DFT results

1. 4H-SiC, Te-on-C substitution, 4H polytype, quasi-cubic (k) C site, neutral, averaged over directions: HSE06 (partly with r2SCAN force constants) + T-matrix and Boltzmann transport (remark: the same calculation in r2SCAN missed its lab check; from a small supercell, whose images affect the defect strongly) defect concentration for a 10% reduction in lattice thermal conductivity at room temperature 8.9e+17 cm⁻³, defect concentration for a 50% reduction in lattice thermal conductivity at room temperature 2.7e+19 cm⁻³